compound & space group & theory & volume per atom [Å3/atom] \\
\hline
YCu$_{3}$S$_{3}$ & R$\bar{3}$, rhombohedral & r2SCAN & 17.5 \\
Mo3O8Cl2 & P1 & r2SCAN+rVV10 & 16.1 \\
Co2Ga2O5 & C2/m & r2SCAN+U & 10.3 \\
NaFe4Sb12 & Im-3 & PBE & 23.0 \\
YFe$_{4}$Al$_{4}$Si$_{4}$ & I4/mmm, tetragonal & r2SCAN & 13.4 \\
MgHg3In2 & P-6m2 & r2SCAN & 24.3 \\
Na3BiCdO5 & P-1 & r2SCAN & 12.7 \\
B$_{7}$O$_{9}$F$_{3}$ & R3, rhombohedral & PBE & 27.6 \\